First-principles data

| Formula | Space group | Case | measured | Functional | Remark | Bulk modulus [GPa] |
|---|---|---|---|---|---|---|
| iron(II) chloride | No. 166 | - | bulk modulus = 35.3 GPa | optB88-vdW | - | 30 |
| Hf4CoSe8 | No. 12 | - | - | PET-OMat-S (machine-learned potential) | - | 48 |
| GeSnTe2 | P4/mmm | - | - | PBEsol | - | 51 |
| BeCdHgSe3 | No. 156 | - | - | MACE-MPA-0 (machine-learned potential) | - | 50 |
| WPd2Cu | Fmmm | - | - | MACE-MPA-0 (machine-learned potential) | - | 210 |
| Ti2N2S | No. 164 | - | - | PBEsol | - | 182 |
| Pt3IrGe4 | No. 12 | - | - | MACE-MPA-0 (machine-learned potential) | - | 139 |
| Nb2CoNiSi2 | No. 166 | - | - | PBEsol | - | 180 |
| Nb3MoC2N2 | No. 156 | - | - | PET-OMat-S (machine-learned potential) | - | 304 |
| LaFeCuAl5 | No. 44 | - | - | MACE-MPA-0 (machine-learned potential) | - | 94 |
| Ni7Ag4 | No. 12 | - | - | SevenNet-l3i5 (machine-learned potential) | - | 146 |
| SrCu3Si4O12 | No. 204 | - | - | r2SCAN | doubtful: two programs disagree under PBEsol | 271 |
| InGa3Al3P7 | No. 160 | - | - | PET-OMAD-S (machine-learned potential) | - | 78 |
| Ca5Ag4Al | No. 123 | - | - | r2SCAN | - | 41 |
| ordered AlP0.5As0.5 | No. 166 | - | - | PET-OMat-S+D3(BJ) (machine-learned potential) | - | 71 |
| CsK2Au3Sb2 | R-3m | - | - | WC | - | 22 |
| Ti3Pt4 | No. 139 | - | - | PET-OMat-S (machine-learned potential) | - | 173 |
| BiSF | P4/nmm | on the lattice of YSF | - | r2SCAN | - | 157 |
| Zr2NiSbP | No. 194 | - | - | MACE-MPA-0 (machine-learned potential) | - | 136 |
| Rb2GeSe2O8 | No. 166 | - | - | r2SCAN | - | 47 |
| CaInI3 | No. 11 | - | - | rVV10 | - | 17 |
| CoPt2Cu3 | No. 47 | - | - | SevenNet-l3i5 (machine-learned potential) | - | 190 |
| CsSrBi | P4/nmm | - | - | PBEsol | - | 15 |
| SrCa2Te3 | No. 164 | - | - | PBEsol | - | 39 |